{"compound": "C2H12F6N6Ti", "space_group": "C2/m, No. 12", "method": "r2SCAN+D3(BJ)", "lowest optical phonon at the zone centre (negative if imaginary) [cm⁻¹]": 48.10}
{"compound": "In2MnSn2S6", "space_group": "C2/m, No. 12", "method": "MACE-MPA-0 (machine-learned potential)", "lowest optical phonon at the zone centre (negative if imaginary) [cm⁻¹]": -60.54}
{"compound": "dolomite CaMgC2O6", "space_group": "R-3", "system": "+1.6% uniaxial strain along [11-20]", "method": "DFT (r2SCAN)", "lowest optical phonon at the zone centre (negative if imaginary) [cm⁻¹]": 150.1, "mean electronic relative permittivity": 2.655, "long-wavelength refractive index (mean over directions)": 1.629, "measured": "unstrained CaMgC2O6 (dolomite, R-3): refractive index = 1.626 (single crystal, at 589 nm, mean of the principal indices)"}
{"compound": "LuAg2O4", "space_group": "I41/a, No. 88", "method": "MACE-MPA-0 (machine-learned potential)", "lowest optical phonon at the zone centre (negative if imaginary) [cm⁻¹]": 115.8}
{"compound": "Ta4Ir", "space_group": "I4/m", "method": "hybrid DFT (HSE06)", "lowest optical phonon at the zone centre (negative if imaginary) [cm⁻¹]": 99.78}
{"compound": "cotunnite (PbCl2)", "system": "+0.75% shear, axes [010] and [100]", "method": "DFT (r2SCAN)", "lowest optical phonon at the zone centre (negative if imaginary) [cm⁻¹]": 24.58, "mean electronic relative permittivity": 4.554, "long-wavelength refractive index (mean over directions)": 2.134, "measured": "unstrained PbCl2 (Pnma): electronic permittivity = 4.5 (square of refractive index); unstrained PbCl2 (cotunnite, Pnma): refractive index = 2.217 (at 589 nm)"}
{"compound": "GdPdAl", "space_group": "Pnma, No. 62", "method": "PET-OMat-S (machine-learned potential)", "lowest optical phonon at the zone centre (negative if imaginary) [cm⁻¹]": 58.37}
{"compound": "MgIn3", "space_group": "Pm-3m, No. 221", "method": "PET-OMat-S (machine-learned potential)", "lowest optical phonon at the zone centre (negative if imaginary) [cm⁻¹]": 60.56}
{"compound": "Fe2PtAgNi4", "space_group": "P4/mmm, No. 123", "method": "EAM (force field)", "lowest optical phonon at the zone centre (negative if imaginary) [cm⁻¹]": 93.48}
{"compound": "AgInTe2", "space_group": "P3m1, No. 156", "method": "DFT (PBEsol)", "lowest optical phonon at the zone centre (negative if imaginary) [cm⁻¹]": 22.24}
{"compound": "ScPt5", "space_group": "P6/mmm, No. 191", "method": "PET-OMat-S (machine-learned potential)", "lowest optical phonon at the zone centre (negative if imaginary) [cm⁻¹]": -76.15}
{"compound": "Co2WSi3", "space_group": "P-4m2, No. 115", "method": "SOGGA", "lowest optical phonon at the zone centre (negative if imaginary) [cm⁻¹]": 196.1}
{"compound": "Cs3TeO4F", "space_group": "I4/mcm, No. 140", "method": "DFT (PBEsol)", "lowest optical phonon at the zone centre (negative if imaginary) [cm⁻¹]": 26.27}
{"compound": "Ni2AuSn2", "space_group": "P3m1, No. 156", "method": "PET-OMat-S (machine-learned potential)", "lowest optical phonon at the zone centre (negative if imaginary) [cm⁻¹]": 59.81}
{"compound": "AgCd", "space_group": "Pm-3m", "system": "+1.5% biaxial strain in the (001) plane", "method": "DFT (PBEsol)", "lowest optical phonon at the zone centre (negative if imaginary) [cm⁻¹]": 132.8}
{"compound": "Zr2MnIn", "space_group": "P4/mmm, No. 123", "method": "vdW-DF2", "lowest optical phonon at the zone centre (negative if imaginary) [cm⁻¹]": 77.57}
{"compound": "MgZn2HgSe4", "space_group": "I-4, No. 82", "method": "PET-MAD-S 1.6+D3(BJ) (machine-learned potential)", "lowest optical phonon at the zone centre (negative if imaginary) [cm⁻¹]": 41.63}
{"compound": "MnPd2Al", "space_group": "I4/mmm, No. 139", "method": "DFT (PBEsol)", "lowest optical phonon at the zone centre (negative if imaginary) [cm⁻¹]": 100.2}
{"compound": "FePtPdCu", "space_group": "I-4m2, No. 119", "method": "EAM (force field)", "lowest optical phonon at the zone centre (negative if imaginary) [cm⁻¹]": 110.6}
{"compound": "Sr3PbO4", "space_group": "Pm-3m, No. 221", "method": "DFT (r2SCAN)", "lowest optical phonon at the zone centre (negative if imaginary) [cm⁻¹]": -175.9}
{"compound": "Mg3BN3", "space_group": "P4/mmm", "method": "hybrid DFT (HSE06)", "lowest optical phonon at the zone centre (negative if imaginary) [cm⁻¹]": 151.8}
{"compound": "Pd4CuIn", "space_group": "F-43m, No. 216", "method": "MACE-MPA-0 (machine-learned potential)", "lowest optical phonon at the zone centre (negative if imaginary) [cm⁻¹]": -84.02}
{"compound": "V2GaB", "space_group": "P63/mmc, No. 194", "method": "PET-OMAD-S (machine-learned potential)", "lowest optical phonon at the zone centre (negative if imaginary) [cm⁻¹]": 97.54}
{"compound": "CaYPTe", "space_group": "R3m, No. 160", "method": "SevenNet-0 (machine-learned potential)", "lowest optical phonon at the zone centre (negative if imaginary) [cm⁻¹]": 98.98}
{"compound": "Ba4SSe3", "space_group": "Cmmm, No. 65", "method": "PET-OMAD-S (machine-learned potential)", "lowest optical phonon at the zone centre (negative if imaginary) [cm⁻¹]": 50.63}
{"compound": "PtCuAl3", "space_group": "Imm2", "method": "PET-OMat-S (machine-learned potential)", "lowest optical phonon at the zone centre (negative if imaginary) [cm⁻¹]": 86.29}
{"compound": "Sc2PdAg", "space_group": "Fm-3m", "method": "PET-OMat-S (machine-learned potential)", "lowest optical phonon at the zone centre (negative if imaginary) [cm⁻¹]": 59.65}
{"compound": "Hf3ZrS2Se6", "space_group": "P3m1, No. 156", "method": "MACE-MPA-0+D3(BJ) (machine-learned potential)", "lowest optical phonon at the zone centre (negative if imaginary) [cm⁻¹]": 12.97}
{"compound": "Pt3AuSn8", "space_group": "R-3, No. 148", "method": "PET-MAD-S 1.6 (machine-learned potential)", "lowest optical phonon at the zone centre (negative if imaginary) [cm⁻¹]": 41.28}
{"compound": "LiHg2TlTe4", "space_group": "I-42m, No. 121", "method": "DFT (PBEsol)", "lowest optical phonon at the zone centre (negative if imaginary) [cm⁻¹]": 24.02}
{"compound": "LaSeH", "space_group": "P-6m2, No. 187", "method": "MACE-MPA-0+D3(BJ) (machine-learned potential)", "lowest optical phonon at the zone centre (negative if imaginary) [cm⁻¹]": 141.7}
{"compound": "Cd3Zn5Se4Te4", "space_group": "R3m, No. 160", "method": "Stillinger-Weber (force field)", "lowest optical phonon at the zone centre (negative if imaginary) [cm⁻¹]": 22.82}